First-principles data

With AM05, we obtain for Fr<sub>2</sub>NaScBr<sub>2</sub>Cl<sub>4</sub> (I4/mmm, No. 139) a hole effective mass (harmonic mean over directions) of 1.593 m₀.
With GGA-PBEsol, we obtain for ScAgS<sub>2</sub> (P-42<sub>1</sub>m, No. 113) a hole effective mass (harmonic mean over directions) of 0.515 m₀, a Hill-averaged shear modulus G<sub>H</sub> of 37.43 GPa, a Young's modulus (Voigt–Reuss–Hill average) of 97.19 GPa, an elastic stiffness constant C<sub>11</sub> of 125.1 GPa, an elastic stiffness constant C<sub>12</sub> of 54.67 GPa and an elastic stiffness constant C<sub>13</sub> of 63.54 GPa.
With AM05, we obtain for ordered Rb<sub>0.75</sub>K<sub>0.25</sub>NaS (I4mm, No. 107) a hole effective mass (harmonic mean over directions) of 1.420 m₀ and an enthalpy of mixing ΔH<sub>mix</sub> from the P4/nmm end members KNaS and RbNaS of 1.926 meV/atom.
With LMBJ, we obtain for K<sub>2</sub>HgTe (Fm-3m, No. 225) a hole effective mass (harmonic mean over directions) of 0.673 m₀.
Calculations on Li2GaAlO4 (I-4) with r²SCAN (remark: doubtful) yield a hole effective mass (harmonic mean over directions) of 3.363 m₀.
With GGA-PBEsol, we obtain for ordered Cd<sub>0.75</sub>Mg<sub>0.25</sub>Se<sub>0.5</sub>Te<sub>0.5</sub> (P3m1, No. 156) a hole effective mass (harmonic mean over directions) of 0.239 m₀, a Hill-averaged shear modulus G<sub>H</sub> of 13.15 GPa, a Young's modulus (Voigt–Reuss–Hill average) of 35.89 GPa, an elastic stiffness constant C<sub>11</sub> of 62.91 GPa and an elastic stiffness constant C<sub>12</sub> of 36.74 GPa.
Calculations on Al7InO12 (Pm) with r²SCAN yield a hole effective mass (harmonic mean over directions) of 3.373 m₀.
Calculations on ordered Pb<sub>2</sub>ZnS<sub>1.5</sub>Se<sub>1.5</sub> (P3m1, No. 156) with LDA yield a hole effective mass (harmonic mean over directions) of 0.576 m₀.
Calculations on ZnGe3O4 (Pmm2) with r2SCAN+rVV10 yield a hole effective mass (harmonic mean over directions) of 0.656 m₀.
With LDA, we obtain for ZrRuTe (F-43m, No. 216) a hole effective mass (harmonic mean over directions) of 0.692 m₀.
With GGA-PBEsol, we obtain for Sr<sub>2</sub>Ca<sub>4</sub>Te<sub>3</sub>Se<sub>3</sub> (C2/m, No. 12) a hole effective mass (harmonic mean over directions) of 0.355 m₀, a Hill-averaged shear modulus G<sub>H</sub> of 27.32 GPa, a Young's modulus (Voigt–Reuss–Hill average) of 67.66 GPa, a highest phonon frequency at q = 0 for the cell used in the calculation of 222.8 cm-1, an enthalpy of mixing ΔH<sub>mix</sub> from the Immm end members SrCa<sub>2</sub>Te<sub>3</sub> and SrCa<sub>2</sub>Se<sub>3</sub> of 22.89 meV/atom and a Poisson's ratio (Hill) of 0.238.
Calculations on Mg4ZnS4Se (R3m) with AM05 yield a hole effective mass (harmonic mean over directions) of 0.441 m₀.
Calculations on Rb4K4Se3S (Pm) with r2SCAN+D3(BJ)-ATM yield a hole effective mass (harmonic mean over directions) of 1.635 m₀ and an enthalpy of mixing ΔH<sub>mix</sub> from the Pnma end members RbKS and RbKSe of 1.841 meV/atom.
Calculations on cesium hexafluoroiodate(V) (CsIF<sub>6</sub>) (R-3m, No. 166) with PBEsol+D3(BJ) (remark: doubtful) yield a hole effective mass (harmonic mean over directions) of 4.359 m₀.
With MN12-L, we obtain for MgGeAsP (I2<sub>1</sub>2<sub>1</sub>2<sub>1</sub>, No. 24) a hole effective mass (harmonic mean over directions) of 0.293 m₀.
With LDA, we obtain for ordered Sc<sub>0.5</sub>Al<sub>0.5</sub>N (P3m1, No. 156) (remark: doubtful) a hole effective mass (harmonic mean over directions) of 2.217 m₀.
Calculations on Cs<sub>2</sub>CdSnI<sub>6</sub> (Fm-3m, No. 225) with GGA-PBEsol yield a hole effective mass (harmonic mean over directions) of 0.395 m₀, a Hill-averaged shear modulus G<sub>H</sub> of 8.69 GPa, a Young's modulus (Voigt–Reuss–Hill average) of 22.85 GPa, an elastic stiffness constant C<sub>11</sub> of 39.15 GPa and an elastic stiffness constant C<sub>12</sub> of 11.22 GPa.
With HSE06+D3(BJ), we obtain for MgS<sub>2</sub>O<sub>6</sub> (R3, No. 146) (remark: doubtful) a hole effective mass (harmonic mean over directions) of 2.855 m₀.
Calculations on CsKLi<sub>2</sub>ZrSe<sub>4</sub> (P2, No. 3) with GGA-PBEsol yield a hole effective mass (harmonic mean over directions) of 0.945 m₀, a Hill-averaged shear modulus G<sub>H</sub> of 8.10 GPa, a Young's modulus (Voigt–Reuss–Hill average) of 20.71 GPa, a highest phonon frequency at q = 0 for the cell used in the calculation of 410.3 cm-1, an enthalpy of mixing ΔH<sub>mix</sub> from the C222 end members Cs<sub>2</sub>Li<sub>2</sub>ZrSe<sub>4</sub> and K<sub>2</sub>Li<sub>2</sub>ZrSe<sub>4</sub> of 2.892 meV/atom and a Poisson's ratio (Hill) of 0.279.
With r2SCAN+D3(BJ), we obtain for FrCsTiCl<sub>6</sub> (F-43m, No. 216) (remark: doubtful) a hole effective mass (harmonic mean over directions) of 2.240 m₀.
With GGA-PBEsol, we obtain for InAl<sub>2</sub>P<sub>2</sub>N (Imm2, No. 44) a hole effective mass (harmonic mean over directions) of 0.504 m₀, a Hill-averaged shear modulus G<sub>H</sub> of 48.95 GPa, a Young's modulus (Voigt–Reuss–Hill average) of 126.2 GPa, a Poisson's ratio (Hill) of 0.289 and an empirical-model Hv of 7.392 GPa.
With SCAN+rVV10, we obtain for CaBO<sub>3</sub> (P1, No. 1) (remark: doubtful) a hole effective mass (harmonic mean over directions) of 2.780 m₀.
With WC, we obtain for CaZnSe<sub>2</sub> (R-3m, No. 166) a hole effective mass (harmonic mean over directions) of 0.314 m₀, an elastic stiffness constant C<sub>12</sub> of 45.96 GPa, an elastic stiffness constant C<sub>13</sub> of 42.20 GPa and an elastic stiffness constant C<sub>33</sub> of 104.1 GPa.
Calculations on Ti2Pt2GeSi (R3m) with optB88-vdW yield a hole effective mass (harmonic mean over directions) of 0.734 m₀.